Q: What does HSE06 give for the (100) surface plane of IrLaZn (space group Pnma) (thickness t = 10.6 Å) (remark: doubtful: it includes the strain energy of another functional's geometry)?
A: The surface energy is 1.50 J m-2.

Task: estimate the PBEsol result for a neutral Zn interstitial in La2PdZn4Ga3 (space group P-4m2) (30-atom cell).
Answer: DOS within ~0.4 eV of E_F 0.417 states/eV per atom

Q: What does rev-vdW-DF2 give for the (110) surface plane of AlMoTiW (space group F-43m) (thickness t = 4.4 Å)?
A: The WF is 4.65 eV.

Q: What does r2SCAN give for Co3IrNi2 (space group P3m1) (remark: doubtful: it includes the strain energy of another functional's geometry)?
A: The E_f is 0.05 eV per atom.

Task: estimate the r2SCAN result for As substituting for O (site 2 of 3) in ZnSO4 (space group Pnma) (6.25% As).
Answer: unit-cell edge length a 8.909 Å, b-axis lattice constant 7.182 Å, cell length c 4.716 Å, avg. dopant–NN distance 2.223 Å and relative change in volume per atom 10.52 %

Q: What does r2SCAN give for palladium-site cadmium in Ag3La4Pd (space group P4/mmm) (on 1 of 4 sublattice sites)?
A: The ΔE_sub is 0.83 eV.

Q: What does r2SCAN+D3(BJ)-ATM give for the (11-20) surface of InGaF6 (space group R-3) (5.2 Å film)?
A: The surface energy is 0.90 J m-2.

Task: estimate the MGGAC result for the (010) surface plane of BeS3Zn2 (space group Imm2) (thickness t = 5.5 Å).
Answer: E_vac − E_CBM 3.06 eV

Task: estimate the r2SCAN result for a neutral Ag vacancy (next to 8 Ag and 6 Ti) in Ti3Ag4 (space group I4/mmm) (35-atom cell).
Answer: DOS within ~0.4 eV of E_F 0.595 states/eV per atom, DOS spin polarization near E_F 5.62 %, net magnetic moment of the simulation cell (spin only) 4.111 μ_B and largest single-site spin moment (m_max) 0.815 μ_B

Task: estimate the SCAN+rVV10 result for MgCd2ZnTe4 (space group P-42m).
Answer: volume per atom 32.4 Å³/atom

Task: estimate the HSE06+D3 result for a two-dimensional (2D) nanosheet of BBiCaS4 (space group C2/m) (2-layer).
Answer: calculated minimum direct energy gap 3.035 eV

Q: What does HSE06 give for Al3GaNPAs2 (space group Cm)?
A: The E_f is -0.63 eV per atom.

Task: estimate the r2SCAN result for the (110) surface of Nb2Ru3Al (space group P4/mmm) (6.6 Å film).
Answer: WF 4.61 eV

Task: estimate the PBEsol result for the (101) surface plane of Rh5Sc4Zr (space group P4/mmm) (thickness t = 12.4 Å).
Answer: surface energy 2.24 J m-2

Task: estimate the optPBE-vdW result for cobalt-site ruthenium in Al3CoSc4 (space group P4/mmm) (on 1 of 4 sublattice sites).
Answer: DOS within ~0.4 eV of E_F 0.510 states/eV per atom, DOS spin polarization near E_F 8.30 %, net magnetic moment of the simulation cell (spin only) 1.904 μ_B and largest single-site spin moment (m_max) 0.882 μ_B

Q: What does vdW-DF2 give for selenium-site chlorine (site 2 of 4) in GaInSe2 (space group P-6m2) (on 1 of 24 sublattice sites) (remark: doubtful)?
A: The ΔE_sub is 0.00 eV.

Q: What does HSE06 give for P3Rb2 (space group Fmmm)?
A: The calculated width of the largest electronic gap close to E_F is 1.367 eV and the calculated E_gap (HOMO-LUMO) is 1.367 eV.

Q: What does PBEsol give for ruthenium-site technetium in FeSi-type RuSi (on 1 of 16 sublattice sites)?
A: The ΔE_sub is 0.32 eV.

Task: estimate the PBEsol result for RuAg2Zn5 (space group Fmmm) (remark: doubtful).
Answer: DOS within ~0.4 eV of E_F 0.369 states/eV per atom

Q: What does rev-vdW-DF2 give for a neutral tellurium-on-sulfur antisite (next to 1 Sn and 2 Te) in a sheet of S4SnTe (36 atoms per supercell) (remark: doubtful)?
A: The E_vac − E_CBM is 5.40 eV.

Q: What does LDA give for the (0001) surface plane of Cu3Si (space group P63/mmc) (thickness t = 8.1 Å)?
A: The calculated bandgap is 0.00 eV.

Q: What does PBEsol give for a (10-10)-oriented film of CrIr5 (film thickness ca. 12 Å, Miller–Bravais indices {11-20} in the hexagonal parent, Ni substitution at the outermost Ir positions)?
A: The ⟨d_NN⟩ is 2.523 Å, the thickness t measured between outermost atomic centres is 10.29 Å and the substituent–host nearest-neighbor distance in the film is 2.422 Å.

Q: What does r2SCAN+D3(BJ) give for the (110) surface of PdCu4Zn5 (space group P4/mmm) (8.3 Å film) (remark: doubtful: it includes the strain energy of another functional's geometry)?
A: The surface energy is 1.79 J m-2.

Q: What does HSE06 give for GaIn4Ti5 (space group P4/mmm) (remark: doubtful: it includes the strain energy of another functional's geometry)?
A: The E_f is -0.29 eV per atom.